Hf5Hg3N3 [R3m], (0001) surface by DFT (r2SCAN) (remark: on the second side of (0001), next to Hg) => r2SCAN H2(g) dissociative chemisorption barrier 1.04 eV, r2SCAN energy of H2 fragments coadsorbed on neighboring sites 0.44 eV, r2SCAN TS energy for H2 dissociation relative to the gas-phase molecule and clean surface 1.04 eV
C54-TiSi2, (111) facet by DFT (r2SCAN) (remark: on (111), nearest to Ti) => r2SCAN H2(g) dissociative chemisorption barrier 0.16 eV
Ga8Pd3Y3 [Immm], (001) facet by DFT (r2SCAN) (remark: on (001), nearest to Ga and Y) => r2SCAN H2(g) dissociative chemisorption barrier 0.02 eV, dissociation barrier of adsorbed H2 (r2SCAN) 0.21 eV, r2SCAN TS energy for H2 dissociation relative to the gas-phase molecule and clean surface 0.02 eV
NiMgLiSb [F-43m], (110) facet by DFT (r2SCAN) (remark: on (110), nearest to Ni) => r2SCAN H2(g) dissociative chemisorption barrier 0.13 eV